Computed values

With DFT (LDA), we obtain for the polar Pca2₁ phase of Hf₀.₅Zr₀.₅O₂ with 6.25 cat.% Ge and 6.25 cat.% Ce (stress-free, one quasi-random Hf14Zr14Ge2Ce2O64 cell) (remark: not checked against measurements; uncertain, as one strain is very soft) an arithmetic mean of the Voigt and Reuss bulk moduli of 212 GPa and an arithmetic mean of the Voigt and Reuss shear moduli of 96 GPa.
Calculations on HfO₂ with the monoclinic P21/c structure and dual cation substitution by Sr (3.12%) and Nb (6.25%) (stress-free, one quasi-random Hf29Nb2SrO64 cell) with r2SCAN+rVV10 (remark: not checked against measurements) yield an arithmetic mean of the Voigt and Reuss bulk moduli of 180 GPa and an arithmetic mean of the Voigt and Reuss shear moduli of 100 GPa.